Task: estimate the HSE06 hybrid DFT result for a Fe3Mn2Pd(010) slab [C2/m, monoclinic] (thickness t = 7.0 Å).
Answer: average DOS within approximately ±0.2 eV of the Fermi level 0.226 states/eV per atom, spin polarization near the Fermi level -11.65 % and maximum spin magnetic moment on a single atom 4.131 μB

Task: estimate the r2SCAN meta-GGA result for C40 titanium disilicide [P6_222, hexagonal].
Answer: average DOS within approximately ±0.2 eV of the Fermi level 0.390 states/eV per atom